First-principles data

RPBE//r2SCAN+rVV10 predicts that the reaction C6H13S* + H2 → HexSH + H* at a full inhibitor layer of hexanethiol (bound by HexSH → C6H13S* + ½ H2; 5.6 per nm²) on bare TiN(100) (1.78 nm² cell) (remark: r2SCAN+rVV10 missed its lab check on layers' densities and losses) has a reaction energy to the adsorbed products, relative to the separated reactants of 1.23 eV, an overall reaction energy, separated reactants to separated products of -0.67 eV and a by-product desorption energy of -1.90 eV.

transition-state theory on HSE06-D3(BJ)//r2SCAN+rVV10 predicts that tetrakis(dimethylamido)hafnium adsorbed on a full inhibitor layer of p-toluidine (bound by toluidine + OH* → C7H8N* + H2O; 4.2 per nm²) on amorphous HfO2 with 6.7 OH per 100 Å² of surface (slab cell with a surface area of 1.19 nm²) (remark: not checked against measurements; one patch of a glass that a learned potential made; with estimated vibrations) has a log10 of the rate coefficient for molecular desorption in s⁻¹ at 150 °C of 11.9.

transition-state theory on optB88-vdW//r2SCAN+rVV10 gives the reaction SiH(NMe2)3 → Si(NMe2)3* + H* (SiH(NMe2)3 = tris(dimethylamino)silane) at a full inhibitor layer of aniline (bound by aniline → C6H6N* + ½ H2; 2.7 per nm²), less one molecule per cell, on pristine W(110) (lateral cell area 1.48 nm², under 10 Pa of gas) (remark: not checked against measurements; assumes that the H is carried off; with estimated vibrations) a log10 of the net turnover frequency in s⁻¹ at 150 °C, neglecting competing reactions of 1.5, a log10 of the net turnover frequency in s⁻¹ at 250 °C, neglecting competing reactions of 0.4 and a log10 of the net turnover frequency in s⁻¹ at 350 °C, neglecting competing reactions of -0.3.

transition-state theory on r2SCAN+rVV10 predicts that the reaction [C6H5N]H* + Hf(OtBu)4 → [C6H5N]Hf(OtBu)3* + tBuOH (Hf(OtBu)4 = tetrakis(tert-butoxo)hafnium) at a full inhibitor layer of aniline (bound by aniline → C6H6N* + ½ H2; 1.9 per nm²) on pristine Ru(0001) (lateral cell area 1.57 nm², under 10 Pa of gas) (remark: not checked against measurements; with estimated vibrations) has a decadic logarithm of the rate constant for release of the gaseous product from the surface in s⁻¹ at 250 °C of 9.4 and a base-10 logarithm of the reactive sticking coefficient, 250 °C of -2.1.

transition-state theory on r2SCAN+rVV10 gives the reaction MoF6 → MoF4* + F* + F* at a full inhibitor layer of butylphosphonic acid (bound by BuPO3H2 → PC4H10O3* + ½ H2; 5.9 per nm²), less one molecule per cell, on bare Mo(110) (1.54 nm² cell, gas at 10 Pa) (remark: not checked against measurements; each molecule is taken to wait as the bound ion; from a constrained structure, not a true saddle; its electronic state is in doubt; other bonds change too; the adsorbed precursor is ionized, so this holds only at about one per cell; the final products' energy is unknown; the reference layer relaxed to a lower form; the top may be a constrained point on the way into the layer; with estimated vibrations) a log10 of the net turnover frequency in s⁻¹ at 250 °C, neglecting competing reactions of -12.6, a log10 of the net turnover frequency in s⁻¹ at 400 °C, neglecting competing reactions of -7.0 and a log10 of the net turnover frequency in s⁻¹ at 550 °C, neglecting competing reactions of -3.5.

transition-state theory on optB88-vdW//r2SCAN+rVV10 predicts that the reaction [C4H9O3P]H* + Hf(MeCp)2Me(OMe) → [C4H9O3P]Hf(MeCp)2(OMe)* + CH4 (Hf(MeCp)2Me(OMe) = methoxo(methyl)bis(methylcyclopentadienyl)hafnium) at a full inhibitor layer of butylphosphonic acid (bound by BuPO3H2 + OH* → PC4H10O3* + H2O; 3.4 per nm²) on amorphous SiO2 with 4.1 OH per 100 Å² of surface (lateral cell area 1.45 nm², under 10 Pa of gas) (remark: not checked against measurements; a spectator ligand has slipped on or left its metal; from a constrained structure, not a true saddle; one patch of a glass that a learned potential made; the separated products may be too high; the slab has a lower form; the top may be a constrained point on the way into the layer; with estimated vibrations) has a log10 of the net turnover frequency in s⁻¹ at 150 °C, neglecting competing reactions of -6.5, a log10 of the net turnover frequency in s⁻¹ at 250 °C, neglecting competing reactions of -5.8 and a log10 of the net turnover frequency in s⁻¹ at 350 °C, neglecting competing reactions of -5.3.

optB88-vdW//r2SCAN+rVV10 gives Co(CO)3(NO) adsorbed on a full inhibitor layer of butanethiol (bound by BuSH → C4H9S* + ½ H2; 6.1 per nm²), less one molecule per cell, on bare Cu(111) (1.48 nm² cell) (remark: not checked against measurements) a molecular adsorption energy (negative if bound) of -0.64 eV.

transition-state theory on optB88-vdW//r2SCAN+rVV10 gives MoO2Cl2 adsorbed on a full inhibitor layer of ethanol (bound by EtOH + OH* → C2H5O* + H2O; 3.4 per nm²) on a-MoO3 with 4.1 OH/nm² (Mo native oxide model) (slab cell with a surface area of 1.46 nm²) (remark: not checked against measurements; one patch of a glass that a learned potential made; with estimated vibrations) an activation energy for molecular desorption from the Arrhenius equation at 400 °C of 0.83 eV, a log10 of the rate coefficient for molecular desorption in s⁻¹ at 250 °C of 10.1, a log10 of the rate coefficient for molecular desorption in s⁻¹ at 400 °C of 11.9 and a log10 of the rate coefficient for molecular desorption in s⁻¹ at 550 °C of 13.0.

transition-state theory on optB88-vdW//r2SCAN+rVV10 gives the reaction N-H* + MoCl5 → N-MoCl4* + HCl at a full inhibitor layer of butanethiol (bound by BuSH + NH2* → C4H9S* + NH3; 3.4 per nm²), less one molecule per cell, on Si(100)-(2×1):NH2,H (one pair per dimer, NH2 confined to one side of the dimer row) (lateral cell area 1.18 nm², under 10 Pa of gas) (remark: not checked against measurements; from a constrained structure, not a true saddle; the products lie above the transition state; with estimated vibrations) a log10 of the net turnover frequency in s⁻¹ at 250 °C, neglecting competing reactions of 2.0, a log10 of the net turnover frequency in s⁻¹ at 400 °C, neglecting competing reactions of 1.1 and a log10 of the net turnover frequency in s⁻¹ at 550 °C, neglecting competing reactions of 0.5.

transition-state theory on rev-vdW-DF2//r2SCAN+rVV10 gives the reaction N-H* + Hf(NMe2)4 → N-Hf(NMe2)3* + HNMe2 (Hf(NMe2)4 = tetrakis(dimethylamido)hafnium) at a full inhibitor layer of (dimethylamino)trimethylsilane (bound by SiMe3(NMe2) + H* → SiC3H9* + C2H7N; 2.5 per nm²), less one molecule per cell, on amorphous Si2N2O with 1.7 NH2, 3.4 OH and 3.4 NH per nm² (1.18 nm² cell, gas at 10 Pa) (remark: not checked against measurements; its edge-sharing tetrahedra may be unusually reactive; one patch of a glass that a learned potential made; the slab has a lower form; with estimated vibrations) a log10 of the first-order rate constant for reaction of the adsorbed species, in s⁻¹, at 250 °C of -9.2.

transition-state theory on HSE06-D3(BJ)//r2SCAN+rVV10 gives the reaction Si-H* + RuCp2 → Si-Ru(C5H5)* + CpH (RuCp2 = bis(cyclopentadienyl)ruthenium) on β-Si3N4(0001) slab with coverages of 6.0 nm⁻² for Si-H and 6.0 nm⁻² for NH (lateral cell area 1.50 nm², under 10 Pa of gas) (remark: r2SCAN+rVV10 missed its lab check on sticking probabilities; a lower path may exist) an Arrhenius activation energy at 250 °C, relative to the adsorbed state of 2.71 eV, a log10 of the first-order rate constant for reaction of the adsorbed species, in s⁻¹, at 250 °C of -13.5, a log10(k_rev/s⁻¹) at 250 °C of 7.5 and a base-10 logarithm of the reactive sticking coefficient, 250 °C of -23.8.